Computed values

Ru5Sc6Sn (#12) by r2SCAN -> lattice parameter a 8.033 Å, lattice parameter b 13.64 Å, c-axis length 4.565 Å
La4MnOS6 (#186), neutral S monovacancy (3-fold site), 24-atom supercell by PBEsol (remark: not the ground state; doubtful) -> computed largest energy gap near the Fermi level 0.390 eV
BeSe3Te2Zn4 (#44), (100) facet, t_film = 6.1 Å by MS-PBEl -> ionisation energy 5.27 eV
In6Ir4Sr (#121), (001) facet, t_film = 5.0 Å by optB88-vdW -> average DOS within approximately ±0.2 eV of the Fermi level 0.949 states/eV per atom
Pb6STe5 (#164), (10-10) facet, t_film = 3.9 Å by r2SCAN -> ionisation energy 4.63 eV
O6SnTa2 (#15), Fe-on-Ta substitution, sublattice concentration 1/8 by HSE06 (remark: doubtful) -> computed largest energy gap near the Fermi level 0.574 eV
CaCu2O3 (#59), Bi-on-Cu substitution, sublattice concentration 1/16 by HSE06 -> average DOS within approximately ±0.4 eV of the Fermi level 0.199 states/eV per atom
Fe2CoNi (R3m) by EAM (force field) -> wavenumber of the lowest-lying optical phonon at the Brillouin zone centre (negative if imaginary) 78.55 cm-1
BiCu2La3O8 (#99), Fe-on-Cu substitution (site 1 of 2), sublattice concentration 1/4 by r2SCAN (remark: doubtful) -> spin polarization near the Fermi level 11.63 %, total magnetization of the cell 3.046 Bohr magnetons
GeSc2 (#129), Sn-on-Ge substitution, sublattice concentration 1/8 by WC (remark: doubtful: it includes the strain energy of another functional's geometry) -> substitution energy E_sub 0.51 eV
MoTiV2 (#225), (110) facet, t_film = 8.6 Å by r2SCAN -> nearest-neighbor distance averaged over all atoms 2.536 Å, geometric slab thickness excluding atomic radii 6.665 Å, smallest interatomic separation 2.485 Å
AlCo2Cu2 (#166), (10-11) facet, t_film = 8.8 Å by PBEsol (remark: doubtful) -> spin polarization near the Fermi level -23.85 %
alpha-PbO2-type GeO2 by HSE06 -> computed largest energy gap near the Fermi level 4.064 eV, computed electronic gap between occupied and empty levels 4.064 eV; vs measured: GeO2 (rutile, P42/mnm): optical gap = 5.35 eV (direct-allowed transition)
monoclinic DyNbO4 by MACE-MPA-0 (machine-learned potential) -> volume 12.8 A^3/atom
Ca2CuGe4Zn11 (#139) by PBEsol -> heat of formation -0.19 eV atom⁻¹
As2CaRhRu (#119) by PBEsol -> volume 17.7 A^3/atom